Calculated properties

[DFT (PBEsol)] Mg2Zn2Se3Te in Cm, (010) surface, 8.3 Å film: calculated energy gap = 2.22 eV
[TM] CuAu₄ in I4/m, (1 0 0) slab, 12.8-Å-thick slab (remark: doubtful: it includes the strain energy of another functional's geometry): surface energy per unit area = 1.64 J/m^2; vs experimental value: Cu0.2Au0.8 (alloy): mean surface energy 1.14 J/m² (1123 K)
[DFT-LDA] In3AlAs4 in P3m1, (11-20) surface, 8.4 Å film: CBM depth below vacuum = 4.10 eV
[r2SCAN meta-GGA] Co₃Fe₅B₈ in Cm (remark: doubtful): near-Fermi-level density of states (DOS, window half-width ≈ 0.4 eV) = 0.502 states/eV per atom, electron spin polarization in an energy window around EF = -43.21 %, largest on-site spin moment = 1.656 μ_B